Bi$_{3}$SbSe$_{6}$, isolated sheet | HSE06@PBE | computed electronic band gap: 1.23 eV